Be2Ag4SiGeTe8 in Amm2; PET-MAD-S 1.6 (machine-learned potential); V/N: 28.6 A^3/atom
Ge2SeTe in R3m, rhombohedral, R3m ordered phase, 55% dissimilar pairs; MACE-MPA-0 (machine-learned potential) (remark: doubtful: it includes the strain energy of another functional's geometry); E_f: -0.13 eV/atom
PtNiF2 in R-3m; HSE06; magnetization M: 0.58 μB/atom
InCuPd2 in Fm-3m, cubic; r2SCAN; V/N: 15.3 A^3/atom
cubic perovskite lead metastannate; PBEsol; E_f: -1.46 eV/atom
CuAu2 in Fmmm, orthorhombic, I4mm ordering; PBEsol; V/N: 15.1 A^3/atom
Mo3Ta4 in I4mm, tetragonal; EAM (force field); V/N: 16.9 A^3/atom
GaAu3 in Pnma, orthorhombic; LDA (remark: doubtful: it includes the strain energy of another functional's geometry); relative total energy (Immm phase taken as zero): 0.13 meV/atom
Zn3HgMgS5 in Imm2, orthorhombic; v2-sregTM; average electron effective mass: 0.19 m₀
ZrHf3S8 in P2/m, monoclinic; r²SCAN+D3(BJ); theoretical energy gap: 1.19 eV
Nb2HfN in P4/nmm, tetragonal; PET-OMAD-S (machine-learned potential); VRH shear modulus G: 56.04 GPa; isotropic Young's modulus in the Voigt–Reuss–Hill (VRH) scheme: 152.4 GPa; elastic constant C11: 267.4 GPa; elastic constant C12: 146.1 GPa; elastic constant C13: 137.9 GPa; elastic constant C33: 254.8 GPa
cuprous chromite in P63/mmc, hexagonal, FM configuration; r2SCAN; magnetization M: 0.75 μB/atom
Al5FeY3 in P-62m, hexagonal; HISS (remark: not the ground state; doubtful); V/N: 20.6 A^3/atom
RuScNa2O6 in P4/mmm, tetragonal, P4/mmm ordered phase, 67% dissimilar pairs; PBEsol; average DOS within approximately ±0.4 eV of the Fermi level: 0.444 states/eV per atom; DOS spin polarization near E_F: 17.55 %; largest on-site spin moment: 0.207 μB
Cu5Ni7 in P3m1; BLYP; theoretical energy gap: 0.00 eV
Nb2KCsO6 in Amm2, orthorhombic; MS0; V/N: 14.9 A^3/atom
Eu2SiN2O2 in P-3m1, trigonal; PBEsol; average DOS within approximately ±0.2 eV of the Fermi level: 1.476 states/eV per atom; DOS spin polarization near E_F: 99.85 %; largest on-site spin moment: 6.019 μB
Sc2Co3Si in P63/mmc; PBEsol; elastic constant C33: 296.3 GPa; elastic constant C44: 64.13 GPa; polycrystalline Poisson's ratio ν (Hill average): 0.283; longitudinal sound velocity v_l (polycrystalline): 6.783 km/s; v_t (polycrystal): 3.733 km/s; Debye temperature from elastic constants: 525.8 K
Bi4Y2O9 in C2/m, monoclinic; vdW-DF-C09; theoretical energy gap: 1.20 eV
Hf8NiPd in P4/mmm; PBEsol; V/N: 19.5 A^3/atom
AuAgS in Ima2, orthorhombic; SCAN+rVV10 (remark: doubtful: the cell isn't fully relaxed); V/N: 22.3 A^3/atom
WScMg2O6 in R3, rhombohedral, R3 ordered phase, 25% dissimilar pairs; WC; average DOS within approximately ±0.4 eV of the Fermi level: 0.607 states/eV per atom
In3Ti5 in Cmmm, orthorhombic; PET-OMat-S (machine-learned potential); V/N: 18.8 A^3/atom
InMn2Ta in P4/mmm, tetragonal; PBEsol (remark: doubtful); magnetization M: 0.71 μB/atom